With DFT (r2SCAN), we obtain for PtRh5Mo2 (#38) an elastic stiffness C44 of 141 GPa, an elastic stiffness C55 of 112 GPa and an elastic stiffness C66 of 113 GPa.

Calculations on WV8Hf3 (#156) with DFT (r2SCAN) yield an elastic stiffness C11 of 195 GPa, an elastic stiffness C12 of 176 GPa, an elastic stiffness C13 of 151 GPa, an elastic stiffness C33 of 220 GPa, an elastic stiffness C44 of 9.9 GPa and an elastic stiffness C14 of -3.0 GPa.

With DFT (r2SCAN), we obtain for BaNb2O6 (C2221) an elastic stiffness C44 of 42.2 GPa, an elastic stiffness C55 of 59.5 GPa and an elastic stiffness C66 of 58.7 GPa.

With DFT (r2SCAN), we obtain for ZrTi2Al (Cmcm) an elastic stiffness C11 of 178 GPa, an elastic stiffness C12 of 91.2 GPa, an elastic stiffness C13 of 62.5 GPa, an elastic stiffness C22 of 136 GPa, an elastic stiffness C23 of 57.6 GPa and an elastic stiffness C33 of 201 GPa.

With r2SCAN+rVV10, we obtain for SrCa8Sb6 (R-3) an elastic stiffness C11 of 63.4 GPa, an elastic stiffness C12 of 29.5 GPa, an elastic stiffness C13 of 27.2 GPa, an elastic stiffness C33 of 31.8 GPa, an elastic stiffness C44 of 26.8 GPa and an elastic stiffness C14 of 0.0 GPa.

With DFT (r2SCAN), we obtain for zinc cadmium thiocyanate (CdZn(SCN)4) (#82) an elastic stiffness C16 of -0.6 GPa.

With r2SCAN+rVV10, we obtain for C19H14N2 (#2) an elastic stiffness C44 of 4.5 GPa, an elastic stiffness C55 of 8.7 GPa, an elastic stiffness C66 of 5.3 GPa, an elastic stiffness C14 of 1.6 GPa, an elastic stiffness C15 of 7.4 GPa and an elastic stiffness C16 of 7.1 GPa.

With DFT (r2SCAN), we obtain for GaIn2Hf (#139) an elastic stiffness C11 of 160 GPa, an elastic stiffness C12 of 90.9 GPa, an elastic stiffness C13 of 49.5 GPa, an elastic stiffness C33 of 171 GPa, an elastic stiffness C44 of 63.6 GPa and an elastic stiffness C66 of 90.9 GPa.

Calculations on ZrCr5P3 (P21/m) with DFT (r2SCAN) yield an elastic stiffness C46 of 4.0 GPa.

Calculations on 2H-MoSeS (P63mc) with r2SCAN+rVV10 yield an elastic stiffness C11 of 208 GPa, an elastic stiffness C12 of 52.6 GPa, an elastic stiffness C13 of 11.2 GPa, an elastic stiffness C33 of 50.4 GPa and an elastic stiffness C44 of 15.9 GPa.

With DFT (r2SCAN), we obtain for MnRh5Se8 (F-43m) an elastic stiffness C11 of 138 GPa, an elastic stiffness C12 of 71.3 GPa and an elastic stiffness C44 of 35.1 GPa.

With DFT (r2SCAN), we obtain for Ca9In4N (I4/m) an elastic stiffness C16 of -0.2 GPa.

Calculations on alpha-BaV2P4O14 with r2SCAN+U yield an elastic stiffness C11 of 185 GPa, an elastic stiffness C12 of 26.7 GPa, an elastic stiffness C13 of 33.3 GPa, an elastic stiffness C22 of 130 GPa, an elastic stiffness C23 of 12.9 GPa and an elastic stiffness C33 of 115 GPa.

Calculations on AgFeLa2C (#123) with DFT (r2SCAN) yield an elastic stiffness C11 of 155 GPa, an elastic stiffness C12 of 38.5 GPa, an elastic stiffness C13 of 31.1 GPa, an elastic stiffness C33 of 199 GPa, an elastic stiffness C44 of 25.7 GPa and an elastic stiffness C66 of 24.8 GPa.

Calculations on RbLuS2O8 (#13) with DFT (r2SCAN) yield an elastic stiffness C44 of 28.1 GPa, an elastic stiffness C55 of 17.4 GPa, an elastic stiffness C66 of 32.3 GPa, an elastic stiffness C15 of -4.6 GPa, an elastic stiffness C25 of 0.0 GPa and an elastic stiffness C35 of -11.7 GPa.

Calculations on C4H12O3P2 (#15) with r2SCAN+rVV10 yield an elastic stiffness C46 of -1.1 GPa.